Computed values

compound; system; theory; bond length from Ga to the ligand's O on N [Å]; bond length from Ga to the ligand's carbonyl O [Å]; shortest bond distance between gallium and an aqua ligand [Å]; longest Ga–OH2 bond length [Å]
[Ga(C₂H₄NO₂)(H₂O)₄]2+ cation in aqueous media; "octahedral, singlet, ligand bound by 1 O on N and 1 carbonyl O, protonated at amide N; ligand, in any protonation state: acetohydroxamate"; B3LYP-D4/C-PCM with no outer waters; 1.932; 1.969; 2.006; 2.043